Computed values

* KIrSe₂ (R-3m), temperature: 300: Boltzmann equation in r²SCAN isotropic average of the lattice thermal conductivity at room temperature at the r2SCAN level 6.38 W/m-K, worst-direction phonon thermal conductivity kph at room temperature (Boltzmann transport, r2SCAN) 2.16 W/m-K, highest-to-lowest directional ratio of lattice thermal conductivity κl at room temperature obtained by solving the BTE with r2SCAN force constants 3.93, mean ratio of phonon line width to phonon frequency at room temperature (DFT-BTE, r2SCAN) 1.06 %, fractional contribution of intermode tunnelling to κph at room temperature from the phonon Boltzmann equation in r2SCAN 1.15 %
* Mg₄TiN₄ (Cmcm): r2SCAN magnetic moment 0.00 μB per atom